platinum silicide [Cmcm, no. 63] was studied in r2SCAN meta-GGA, where its interband ε2 (3 eV) equals 16 and its interband ε2 (5 eV) equals 11.
Within r2SCAN meta-GGA, Pd₅Ag₂Au₂ [P1̄, no. 2] is found to have an interband ε2 (0.5 eV) of 73, an interband ε2 (0.75 eV) of 50, an interband ε2 (1 eV) of 38, an interband ε2 (1.25 eV) of 29, an interband ε2 (1.5 eV) of 24 and an interband ε2 (2 eV) of 17.